Computed values

Compound  Symmetry  System  Functional  Remark  Result
Sb_3/θ-TaN(0001) with 1 ML NH occupying the next N sites  -  adsorbed without reacting with the surface  r2SCAN+rVV10  this method missed its lab check; the program warned about an electronic state; the slab's magnetism may be an artefact; an idealized termination  energy of the heaped or upright form less the flat-lying form 0.22 eV
cubic gallium arsenide  -  Mn_i defect, 1 × 10^20 defects per cm^3, each with charge +2 and 5 unpaired electrons, no phonon scattering by free carriers  r2SCAN + T-matrix and Boltzmann transport  this method missed its lab check on dopants that give free carriers; the defect's scattering is probably a little low; leaves out scattering by the defect's spin or reorientation  reduction of the lattice thermal conductivity at 300 K 29 %; added thermal resistivity at 300 K 9.6 m K/kW
rock salt GaN with Cr on 4.17% of the cation sites  -  stress-free, one quasi-random Ga46Cr2N48 cell  HSE06 on r2SCAN+rVV10 geometries  this method missed its lab check  calculated band gap (counting any defect levels) 2.05 eV
chlorinated α-Al2O3 (0001), terminal Cl at 5.1 nm⁻², bridging OH at 5.1 nm⁻²  -  surface O atom (bonded to 2 Al, and to Si of the adsorbate; 2.0 Å below the adsorbate-free surface's top heavy atom) beside the adsorbed product of the step O-H* + SiH(NMe2)3 → O-SiH(NMe2)2* + HNMe2, θ = 0.73 nm⁻²  r2SCAN+rVV10  the product may have lower forms  shortest bond length O-Al 1.83 Å; longest bond length O-Al 2.21 Å; bond length O-Si (to the adsorbate) 1.68 Å
Mg atom occupying an Ru site in amorphous Ru70Ta30  -  averaged over the different sites  PBEsol on r2SCAN geometries  not checked against measurements; a learned potential made the glass  substitution energy (against bulk Mg and bulk Ru) 0.78 eV
tantalum diboride  P6/mmm, no. 191  C_i defect, another low-energy configuration, C with 2 neighboring B, 1.03 Å from the closest B site of the perfect crystal  DFT-r2SCAN  the real crystal is probably full of vacancies, unlike this ideal one; rough, from a coarse k-mesh  relaxation volume 13.2 Å³
S at the coincidence interface of Ru(0001) with bcc Ta(110)  -  one solute atom per 0.76 nm², matched at 6:5 surface cells, rotated by 19.5°, Ta strained by 0.2% and -1.8%  RPBE  not checked against measurements; an idealized interface, with no sites tried inside the Ta  segregation energy from a substitutional site in bulk Ru (negative if bound) (most stable site) -1.54 eV
bare hexagonal La2O3(0001)  -  C atom (bonded to 3 H and C) of intact adsorbed acetic acid, coverage 0.83 per nm²  r2SCAN on r2SCAN+rVV10 geometries  at best metastable, as a reacted form is lower  Bader charge of C (ground state) 0.01 e